Simulation summary

sphalerite-structure GaN:Sc (8.33 at.% of cations) (stress-free, one quasi-random Ga44Sc4N48 cell) was studied in HSE06 on r2SCAN+rVV10 geometries (remark: not checked against measurements), where its energy relative to the wurtzite phase equals 27.8 meV per formula unit.
Within DFT-r2SCAN, layered hexagonal AlN, held flat, with Si substituted on 18.8% of cation sites and 6.25% of cation sites left vacant for charge compensation (stress-free, one quasi-random Al36Si9N48 cell) (remark: not checked against measurements) is found to have an energy relative to the wurtzite phase of 241.5 meV per formula unit.
layered hexagonal (held flat) Al0.67Sc0.33N with O on 6.25% of the anion sites and compensating vacancies on 2.08% of the cation sites (stress-free, one quasi-random Al31Sc16N45O3 cell) was studied in DFT (LDA) (remark: not checked against measurements), where its energy relative to the wurtzite phase equals 42.1 meV per formula unit.
layered hexagonal (held flat) GaN with La on 25% of the cation sites (stress-free, one quasi-random Ga36La12N48 cell) was studied in DFT-r2SCAN (remark: not checked against measurements), where its energy relative to the wurtzite phase equals 369.0 meV per formula unit.
sphalerite-structure AlN:(Ca,Si) with 16.7 at.% Ca and 16.7 at.% Si relative to all cations (stress-free, one quasi-random Al32Ca8Si8N48 cell) was studied in r2SCAN+rVV10 (remark: not checked against measurements), where its energy relative to the wurtzite phase equals 64.3 meV per formula unit.
magnesium and zirconium co-doped AlN, rocksalt phase, at 25% and 25% of the cation sites, respectively (stress-free, one quasi-random Al24Mg12Zr12N48 cell) was studied in DFT (LDA) (remark: the same calculation in r2SCAN+rVV10 missed its lab check), where its energy relative to the wurtzite phase equals -36.3 meV per formula unit.
Within DFT-PBEsol, rock salt Ga0.75Sc0.25N with Lu on 16.7% of the cation sites (stress-free, one quasi-random Ga28Sc12Lu8N48 cell) (remark: the same calculation in r2SCAN+rVV10 missed its lab check) is found to have an energy relative to the wurtzite phase of 244.9 meV per formula unit.
Within DFT-r2SCAN, sphalerite-structure GaN:(Sr,Sn) with 25 at.% Sr and 25 at.% Sn relative to all cations (stress-free, one quasi-random Ga24Sr12Sn12N48 cell) (remark: not checked against measurements; a structure has almost no gap, so the k-mesh may be too coarse) is found to have an energy relative to the wurtzite phase of 68.7 meV per formula unit.
calcium and titanium co-doped AlN, rocksalt phase, at 8.33% and 8.33% of the cation sites, respectively (stress-free, one quasi-random Al40Ca4Ti4N48 cell) was studied in DFT (LDA) (remark: the same calculation in r2SCAN+rVV10 missed its lab check), where its energy relative to the wurtzite phase equals 144.8 meV per formula unit.
layered hexagonal ZnO doped with 8.33 cat% Ca, held flat (stress-free, one quasi-random Zn44Ca4O48 cell) was studied in r2SCAN+rVV10 (remark: not checked against measurements), where its energy relative to the wurtzite phase equals 92.1 meV per formula unit.
Within DFT (LDA), zinc and molybdenum co-doped AlN, rocksalt phase, at 6.25% and 2.08% of the cation sites, respectively (stress-free, one quasi-random Al44Zn3MoN48 cell) (remark: the same calculation in r2SCAN+rVV10 missed its lab check) is found to have an energy relative to the wurtzite phase of 211.0 meV per formula unit.
sphalerite-structure AlN:La (16.7 at.% of cations) (stress-free, one quasi-random Al40La8N48 cell) was studied in DFT-r2SCAN (remark: not checked against measurements), where its energy relative to the wurtzite phase equals -53.0 meV per formula unit.
rock salt GaN with Sc on 25% of the cation sites (stress-free, one quasi-random Ga36Sc12N48 cell) was studied in DFT-PBEsol (remark: the same calculation in r2SCAN+rVV10 missed its lab check), where its energy relative to the wurtzite phase equals 455.4 meV per formula unit.
Within DFT-r2SCAN, layered hexagonal AlN doped with 25 cat% Y, held flat (stress-free, one quasi-random Al36Y12N48 cell) (remark: not checked against measurements) is found to have an energy relative to the wurtzite phase of 241.9 meV per formula unit.
layered hexagonal AlN doped with 4.17 cat% Dy, held flat (stress-free, one quasi-random Al46Dy2N48 cell) was studied in HSE06 on r2SCAN+rVV10 geometries (remark: not checked against measurements), where its energy relative to the wurtzite phase equals 223.6 meV per formula unit.
B1-phase Ga$_{0.75}$Sc$_{0.25}$N with Al occupying 8.33% of cation sites (stress-free, one quasi-random Ga32Sc12Al4N48 cell) was studied in r2SCAN+rVV10 (remark: this method missed its lab check), where its energy relative to the wurtzite phase equals 442.3 meV per formula unit.
Within DFT-r2SCAN, sphalerite-structure AlN:La (25 at.% of cations) (stress-free, one quasi-random Al36La12N48 cell) (remark: not checked against measurements) is found to have an energy relative to the wurtzite phase of -64.4 meV per formula unit.
Within HSE06 on r2SCAN+rVV10 geometries, layered hexagonal (held flat) Al0.67Sc0.33N with Lu on 8.33% of the cation sites (stress-free, one quasi-random Al28Sc16Lu4N48 cell) (remark: not checked against measurements) is found to have an energy relative to the wurtzite phase of 73.7 meV per formula unit.
layered hexagonal AlN (constrained planar) with 25% of the cations replaced by B in complete columns along the c axis (stress-free, Al36B12N48 cell) was studied in DFT (LDA) (remark: not checked against measurements), where its energy relative to the wurtzite phase equals 320.2 meV per formula unit.
Within DFT-PBEsol, layered hexagonal AlN doped with 27.1 cat% Sc, held flat (stress-free, one quasi-random Al35Sc13N48 cell) (remark: not checked against measurements) is found to have an energy relative to the wurtzite phase of 64.2 meV per formula unit.
Within r2SCAN+rVV10, sphalerite-structure AlN:Y (41.7 at.% of cations) (stress-free, one quasi-random Al28Y20N48 cell) (remark: not checked against measurements) is found to have an energy relative to the wurtzite phase of 100.5 meV per formula unit.
Within DFT (LDA), zinc and niobium co-doped GaN, rocksalt phase, at 8.33% and 4.17% of the cation sites, respectively (stress-free, one quasi-random Ga42Zn4Nb2N48 cell) (remark: the same calculation in r2SCAN+rVV10 missed its lab check) is found to have an energy relative to the wurtzite phase of 778.8 meV per formula unit.
Within HSE06 on r2SCAN+rVV10 geometries, sphalerite-structure Ga$_{0.75}$Sc$_{0.25}$N:In (4.17 at.% of cations) (stress-free, one quasi-random Ga34Sc12In2N48 cell) (remark: not checked against measurements) is found to have an energy relative to the wurtzite phase of 58.2 meV per formula unit.
Within r2SCAN+rVV10, sphalerite-structure Ga$_{0.75}$Sc$_{0.25}$N:Gd (2.08 at.% of cations) (stress-free, one quasi-random Ga35Sc12GdN48 cell) (remark: not checked against measurements) is found to have an energy relative to the wurtzite phase of 58.7 meV per formula unit.